{"compound": "ordered In0.25Ga0.375Al0.375N", "space_group": "#6", "system": "Pm order with 53% unlike pairs", "method": "PBEsol", "relative energy vs. the Pm ordering with 60% heteroatomic pairs [meV/atom]": -0.335}